DFT results

## amorphous MoO3 with 4.1 OH per nm² (a model of molybdenum's native oxide), reaction butanal → C4H7O* + H* (as an enolate), 1.46 nm² cell, gas at 10 Pa
transition-state theory on HSE06-D3(BJ)//r2SCAN+rVV10 results
remark: r2SCAN+rVV10 missed its lab check on sticking probabilities; one patch of a glass that a learned potential made; with estimated vibrations
common logarithm of the forward reaction rate coefficient (per second, from the adsorbed state) at 250 °C: -1.0

## low-density non-crystalline InGaZnO₄ (mass density 5.53 g/cm³), Ga atom (bonded to 4 O at 1.83 to 1.90 Å), pristine, quenched model 6
HSE06 on r2SCAN geometries results
remark: such values missed their lab check; a learned potential made the glass; the sign means little, as η is near 1
⁷¹Ga QCC (C_Q): -18.3 MHz

## Al₃Ru₂ in I4/mmm, O interstitial migration
PBEsol on rescaled r2SCAN geometries results
remark: not checked against measurements
classical (001) in-plane migration barrier (no ZPE): 0.37 eV
diffusion barrier in the (001) plane with r2SCAN zero-point correction: 0.33 eV

## missing oxygen atom in amorphous In-Ga-Zn oxide with In, Ga and Zn in the atomic ratio 4:1:1, 3-site average, 2 In + 1 Ga around O
HSE results
remark: a learned potential made the glass; not checked against measurements; the RPA puts such levels lower in energy; leaves out sites that trap nothing; some of its traps are shallow in r2SCAN, and may ionise in a larger cell
transition level ε(2+/0) measured down from the CBM: -0.22 eV
E_C − ε(+2/0) after any downhill hop in each charge state: -0.34 eV
ε(+2/0) referenced downward from E_CBM, both charge states constrained to one site: -0.22 eV

## Si(110) with adsorbed H covering the rest of the surface, band of the symmetric Si-H stretch of SiH3 bonded to Si (one mode per cell) at the reacting site before the step Si2H5* → SiH* + SiH4(g) (at two bonded surface atoms (Si-Si2H5 and Si-H)), supercell cross-section 1.3 nm²
rev-vdW-DF2 results
remark: not checked against measurements
out-of-plane IR intensity per cell: 21 km/mol

## TS2 (Ga(OH)₂(H₂O)-OGa(OH)₂(H₂O) + HBr, Ga–O cleavage, Ga₂O₃ cluster model, aq.), 3 further explicit waters, etchant at 1 mol/L, its parts already together, a path on which the metal first binds the new group; at this point: Ga-O breaks
ωB97M-V/SMD//B3LYP-D4 results
Ga-O Wiberg bond order (bond to the leaving group): 0.13
intrinsic atomic orbital (IAO) charge on the Ga center: 1.16 e
intrinsic atomic orbital (IAO) charge of the departing oxygen: -0.88 e

## single Si adatom on the Ca-terminated surface of the CrB-type CaSi(010) slab, without reconstruction, thermodynamically most stable termination
RPBE + transition-state theory with r2SCAN vibrations results
remark: the same calculation in r2SCAN missed its lab check on pure metals' adatoms
log10 of the single-defect diffusivity in the [001] direction in cm² s⁻¹ at 300 °C: -12.2
log10 of the surface mass-transport diffusivity δD (cm³/s) at 100 °C along [001], stoichiometric crystal: -30.0
log10 of the surface mass-transport diffusivity δD (cm³/s) at 300 °C along [001], stoichiometric crystal: -22.5
log10 of the surface mass-transport diffusivity δD (cm³/s) at 400 °C along [001], stoichiometric crystal: -20.4

## a-HfO₂ with an OH site density of 6.7 sites/nm², reaction C3H9OSi* + H2O → C3H10OSi + OH* at a full inhibitor layer of methoxytrimethylsilane (bound by SiMe3(OMe) + H* → SiC3H9* + CH4O; 2.5 per nm²), 10 Pa gas pressure, 1.19 nm² cell
transition-state theory on optB88-vdW//r2SCAN+rVV10 results
remark: r2SCAN+rVV10 missed its lab check on layers' densities and losses; one patch of a glass that a learned potential made
log10 of the net turnover frequency in s⁻¹ at 150 °C, neglecting competing reactions: -0.8
log10 of the net turnover frequency in s⁻¹ at 250 °C, neglecting competing reactions: -0.5
log10 of the net turnover frequency in s⁻¹ at 350 °C, neglecting competing reactions: -0.4
log10 of the net turnover frequency in s⁻¹ at 450 °C, neglecting competing reactions: -0.3